CdMg2Se4Zn in Amm2, #38 by r2SCAN-L -> hole mass (harmonic mean over directions) 0.472 m_e
CFO3Tl3 in P63/m, #176 by DFT (LDA) -> hole mass (harmonic mean over directions) 0.985 m_e
HgSiF6 in R-3 by vdW-DF2 (remark: doubtful) -> hole mass (harmonic mean over directions) 2.686 m_e
BCl2KSe3Zn2 in R32, #155 by DFT (r2SCAN) -> hole mass (harmonic mean over directions) 0.580 m_e
CuHg2As2O8 in P-1 by DFT (PBEsol) (remark: doubtful) -> hole mass (harmonic mean over directions) 3.662 m_e
Ag3Bi2K3 in R-3m, #166 by DFT (r2SCAN) (remark: doubtful) -> hole mass (harmonic mean over directions) 0.579 m_e
AlSScSe3Zn in P1, #1 by DFT (PBEsol) (remark: doubtful) -> hole mass (harmonic mean over directions) 1.986 m_e
LiScTe2 in P-3m1, #164 by TASK -> hole mass (harmonic mean over directions) 0.311 m_e